## N<sub>2</sub>O* → N<sub>2</sub>* + O* on Mo(110) precovered with 10.7 O/nm², in-plane cell area 1.12 nm²
r²SCAN+rVV10//rev-vdW-DF2 results
remark: the same calculation in rev-vdW-DF2 missed its lab check on clean surfaces' barriers; the layer rearranges into a higher form than its reference, and a lower one may exist; an adsorbed state may be short-lived; it may split as it lands; the layer has a lower arrangement that the search missed
E<sub>TS</sub> − E<sub>IS</sub>, with the adsorbed reactant as initial state: 0.16 eV

## *CH<sub>2</sub>CHCH → *CHCHCH + *H over Ir(100)
r²SCAN+rVV10//rev-vdW-DF2 results
remark: the same calculation in rev-vdW-DF2 missed its lab check
E<sub>TS</sub> − E<sub>IS</sub>, with the adsorbed reactant as initial state: 0.07 eV

## the reaction Ru(C2H5)Cp(CO)2* → Ru(C2H5)Cp(CO)* + CO* on Ru(10-15) precovered with 4.1 C2H5 per nm², 1.69 nm² cell
optB88-vdW//rev-vdW-DF2 results
remark: the same calculation in rev-vdW-DF2 missed its lab check on clean surfaces' barriers
E<sub>TS</sub> − E<sub>IS</sub>, with the adsorbed reactant as initial state: 0.19 eV

## the reaction CH3OH* → CH3* + OH* on Rh(111) precovered with 11.9 F per nm², 1.01 nm² cell
r²SCAN+rVV10//rev-vdW-DF2 results
remark: the same calculation in rev-vdW-DF2 missed its lab check on clean surfaces' barriers; the slab's lower magnetic state isn't used
E<sub>TS</sub> − E<sub>IS</sub>, with the adsorbed reactant as initial state: 3.10 eV
E<sub>a</sub>,rev (from separately adsorbed products): 1.86 eV
transition-state level on the energy profile, with the gas-phase reactant as zero: 1.47 eV
coverage-induced shift of the transition-state energy from its clean-surface value, both relative to the gas phase: 0.37 eV

## reaction Ni(tmeda)Cl2* → Ni(CH3N(CH2)CH2CH2N(CH3)CH3)Cl2* + H* on Al-terminated NiAl(100), tmeda: tetramethylethylenediamine
RPBE//rev-vdW-DF2 results
remark: the program warned about an electronic state; may be bound too weakly, as this method favours another spin; the barrier may be far too high, as the path may not begin at the reactant's lowest pose; it probably has a faster way to split
E<sub>TS</sub> − E<sub>IS</sub>, with the adsorbed reactant as initial state: 1.33 eV
transition-state level on the energy profile, with the gas-phase reactant as zero: -1.97 eV